TASK run on LiBO2 (I-42d) finished: calculated difference between the minimum direct gap and the fundamental gap with the TASK functional = 0.14 eV
TASK run on GeSi₄O₂S₄ (I4̄m2, #119) finished: calculated difference between the minimum direct gap and the fundamental gap with the TASK functional = 0.00 eV